DFT results

[MACE-MPA-0 (machine-learned potential)] Mg2Y2Cu2As3P (space group #8): Voigt–Reuss–Hill shear modulus = 35.44 GPa, Hill Young's modulus EH = 89.27 GPa, maximum phonon frequency at Γ (simulation cell) = 315.1 cm-1, energy relative to the composition-weighted average of MgYCuP2 and MgYCuAs2 in their P3m1 forms = 6.885 meV/atom, VRH Poisson's ratio = 0.259, longitudinal sound speed in the polycrystalline material = 4.696 km/s